First-principles data

TASK on r²SCAN+rVV10 geometries predicts that a polar Pca2_1 Hf0.5Zr0.5O2(001) slab between the Ti faces of two TiN(111) electrodes shorted together (ordered-alloy film of 8 cation layers, rocksalt TiN strained to the film lattice, monodomain with sharp interfaces, P relative to cubic fluorite, 1/2 O added per outermost cation at the top interface, P directed away from the top electrode) (remark: the same calculation in HSE06 missed its lab check; the film became distorted at an interface) has an electron barrier (interface that the polarization points away from) of 0.90 eV and an electron barrier (interface that the polarization points toward) of 0.49 eV. TASK on r²SCAN+rVV10 geometries predicts that a Pca2_1 Hf0.5Zr0.5O2(111) ferroelectric capacitor with Pt(111) electrodes under short-circuit boundary conditions (6 cation planes thick, ordered alloy, fcc Pt strained to fit the film, abrupt single-domain model, polarization counted from cubic fluorite, with 1 O removed for each outermost cation at its top interface, polarized away from the top interface) (remark: the same calculation in HSE06 missed its lab check) has an electron barrier (interface that the polarization points away from) of 1.91 eV, an electron barrier (interface that the polarization points toward) of 2.82 eV, a hole barrier (interface that the polarization points away from) of 3.45 eV and a hole barrier (interface that the polarization points toward) of 2.54 eV. PBEsol with a finer k-mesh on r²SCAN+rVV10 geometries gives a short-circuited Pt(111)/wurtzite Al0.67Sc0.33N(0001)/Pt(111) capacitor (8-cation-plane film, zigzag-chain ordered alloy, fcc Pt electrodes strained in-plane to match the film, sharp interfaces, single domain, W monolayer in place of the interfacial Pt plane of the top electrode, P directed toward the top interface) (remark: the same calculation in HSE06 missed its lab check; an electrode reconstructed) an electron barrier (interface that the polarization points away from) of 1.50 eV, an electron barrier (interface that the polarization points toward) of 1.26 eV, a hole barrier (interface that the polarization points away from) of 1.26 eV and a hole barrier (interface that the polarization points toward) of 1.50 eV. PBEsol with a finer k-mesh on r²SCAN+rVV10 geometries predicts that a shorted MIM capacitor with a wurtzite GaN(0001) layer and LaNiO3(001) electrodes (NiO2 termination) (8 cation planes, cubic perovskite LaNiO3 electrodes strained to the film, single domain) (remark: the same calculation in HSE06 missed its lab check; an electrode reconstructed; an interface reacted; sensitive to spin; in GaN, electron barriers came out too high and hole barriers too low) has an electron barrier (interface that the polarization points away from) of 0.93 eV, an electron barrier (interface that the polarization points toward) of 0.87 eV, a hole barrier (interface that the polarization points away from) of 0.99 eV and a hole barrier (interface that the polarization points toward) of 1.05 eV. HSE06 band edges on the r²SCAN+rVV10 line-up gives an orthorhombic (Pca2_1) Hf0.5Zr0.5O2(111) ferroelectric capacitor with Ru(0001) electrodes at zero bias (6 cation planes thick, ordered alloy, hcp Ru strained to fit the film, abrupt single-domain model, polarization counted from cubic fluorite, with In in place of all the outermost cations and 1/2 O removed for each outermost cation at its top interface, polarized toward the top interface) (remark: this method missed its lab check) an electron barrier (interface that the polarization points away from) of 2.30 eV, an electron barrier (interface that the polarization points toward) of 3.33 eV, a hole barrier (interface that the polarization points away from) of 3.42 eV and a hole barrier (interface that the polarization points toward) of 2.40 eV. LDA on r²SCAN+rVV10 geometries gives a ZrN/Hf0.5Zr0.5O2/ZrN capacitor (polar Pca2_1 (001) film, (110) electrodes, short-circuited) (tFE = 8 cation layers, ordered cations, B1-ZrN strained to the FE lattice, abrupt monodomain model, P vs. cubic fluorite) (remark: the same calculation in HSE06 missed its lab check; the electrode is strained by up to 6.4%; an electrode reconstructed) an electron barrier (interface that the polarization points away from) of 0.89 eV, an electron barrier (interface that the polarization points toward) of 0.67 eV, a hole barrier (interface that the polarization points away from) of 3.09 eV and a hole barrier (interface that the polarization points toward) of 3.32 eV. RPBE on r²SCAN+rVV10 geometries predicts that a shorted capacitor of wurtzite Al0.86Sc0.14N (0001) between W-ended WN(0001) electrodes (8 cation planes thick, ordered alloy with zigzag chains of the rarer cation, NiAs-type WN strained to fit the film, abrupt single-domain model) (remark: the same calculation in HSE06 missed its lab check) has an electron barrier (interface that the polarization points away from) of 1.18 eV, an electron barrier (interface that the polarization points toward) of 1.92 eV, a hole barrier (interface that the polarization points away from) of 2.37 eV and a hole barrier (interface that the polarization points toward) of 1.63 eV. RPBE on r²SCAN+rVV10 geometries gives a shorted capacitor of wurtzite Al0.67Sc0.33N (0001) between W(110) electrodes (8 cation planes thick, ordered alloy with zigzag chains of the rarer cation, bcc W strained to fit the film, abrupt single-domain model, with 1/3 N added for each outermost cation at its top interface, polarized away from the top interface) (remark: the same calculation in HSE06 missed its lab check) an electron barrier (interface that the polarization points away from) of 1.08 eV, an electron barrier (interface that the polarization points toward) of 1.32 eV, a hole barrier (interface that the polarization points away from) of 1.90 eV and a hole barrier (interface that the polarization points toward) of 1.65 eV.